r2SCAN meta-GGA predicts that an In atom (neighbours O at 2.08, 2.09, 2.18, 2.21 and 2.23 Å; nearest metal Ga at 3.08 Å; 4.6 Å from the defect) at an O vacancy (charge +1; the missing O was bonded to 1 In, 1 Ga and 1 Zn; nearest metals Ga at 1.7 Å, Zn at 2.1 Å, In at 2.4 Å, Zn at 3.0 Å and Ga at 3.5 Å) in amorphous InGaZnO4 (remark: a learned potential made the glass; this form is never the stable one in HSE06) has a l = 0 component of the spin population in the atom's PAW augmentation sphere of 0.002 electrons, a p component of the local spin magnetization in the PAW sphere of 0.001 electrons and a l = 2 spin population in the atom's PAW augmentation sphere of 0.001 electrons.